## Mg5Se3S2 (R-3m)
r²SCAN results
net moment: 0.0 μB/atom

## insoluble anhydrite (calcium sulfate)
r²SCAN results
net moment: 0.0 μB/atom